DD-RSH-CAM predicts that the Mn_i defect in silicon carbodiimide nitride in Aea2 (remark: a lower state may be missing; less sure for a partly filled d or f shell; this method missed its lab check) has a transition level above valence band (-1/-2) of 5.94 eV and a transition level below conduction band (-1/-2) of 1.51 eV.
r2SCAN+rVV10 gives one N2 molecule in non-crystalline HfAl2O5 (at one cell's bottleneck, in a ring of 3 Al, 2 Hf and 5 O atoms, centred 1.62 Å from the nearest atom of the undisturbed glass, closest contact N to O 2.20 Å, at the transition state) (remark: a learned potential made the glass; bonds of the glass change; for the intact gas, which may also react with the glass) a harmonic wavenumber of the guest with the glass held still (highest mode) of 2240 cm-1, a harmonic wavenumber of the guest with the glass held still (2nd highest mode) of 430 cm-1, a harmonic wavenumber of the guest with the glass held still (3rd highest mode) of 380 cm-1, a harmonic wavenumber of the guest with the glass held still (4th highest mode) of 320 cm-1 and a harmonic wavenumber of the guest with the glass held still (5th highest mode) of 290 cm-1.
HSE06 on r2SCAN geometries gives an O atom (bonded to 3 In and 1 Zn; 3.48 Å from the defect) at interstitial H (charge -1; as H on metal; nearest metals In at 1.8 Å, Zn at 1.9 Å, Ga at 2.3 Å, In at 2.6 Å and In at 3.5 Å) in amorphous indium gallium zinc oxide with an atomic ratio of In:Ga:Zn = 2:3:1 (remark: such values missed their lab check; a learned potential made the glass; usually not the lowest form at this charge; includes a lasting rearrangement of the glass) a quadrupole coupling C_Q of ¹⁷O of 1.21 MHz.
BEEF-vdW on rev-vdW-DF2 geometries predicts that an ordered monolayer of the amine C12H27N (R-NH2 → RNH2*, R = dodecyl) on bare tetragonal SrTiO3(001), SrO-ended (3.3 molecules per nm², 1 per cell) (remark: this kind of calculation missed its lab check; such changes were mostly too negative) has a change in work function on coating (the step in the vacuum level, with no band bending) of 0.18 eV.
r2SCAN predicts that the recoil ejection of O from the surface of bare anatase TiO2(101) (velocity given to the outermost O atom at 25° from the outward normal, random unshadowed azimuth, O-Ti bonds to the surface: 2, 1.16 nm² cell, T = 0 K) has a mean length of its O-Ti bonds to the surface (before the kick) of 1.84 Å, a Bader charge of the kicked O (before the kick) of -1.00 e and a mean Bader charge of the Ti bonded to it (before the kick) of 2.24 e.
ωB97X-D3(BJ) gives the gas-phase protolysis Pt(CH3O)(CH3)2Cp + CH3OH → Pt(CH3O)2(CH3)Cp + CH4 a Pt-C distance (reacting bond in the first reactant) of 2.05 Å, a Pt-C Mayer bond order (reacting bond in the first reactant) of 0.94, a Hirshfeld charge on the Pt in the first reactant of 0.54 e, a H-O distance (reacting bond in the second reactant) of 0.96 Å and a H-O Mayer bond order (reacting bond in the second reactant) of 0.98.
r2SCAN predicts that an In atom (with a share of the trapped electrons; neighbours O at 2.16, 2.25, 2.28 and 2.31 Å; nearest metal Zn at 3.08 Å; 3.91 Å from the defect) at interstitial H (charge -1; as a hydroxyl; nearest metals In at 2.6 Å, In at 2.7 Å, Ga at 2.7 Å, In at 2.8 Å and In at 3.0 Å) in amorphous indium gallium zinc oxide with an atomic ratio of In:Ga:Zn = 2:1:2 (remark: such values missed their lab check, which had only other elements; a learned potential made the glass; it may ionize in a larger cell; metals trap two of the electrons, and in HSE06 such forms are almost never as stable as charge +1; includes a lasting rearrangement of the glass) has a quadrupole coupling C_Q of ¹¹⁵In of 206 MHz and a field-gradient asymmetry η of 0.49.
HSE06 predicts that the Vac_Ga-F_i complex in hexagonal gallium nitride (M_tot = 1 μ_B at q = +1, M_tot = 2 μ_B at q = 0) (remark: the spin is unsure; may be a broken-symmetry spin state; the same atoms are lower as another defect) has a mass-weighted displacement ΔQ between the charge states (+1/0) of 2.00 amu^½ Å and a largest displacement of an atom between the charge states (+1/0) of 0.20 Å.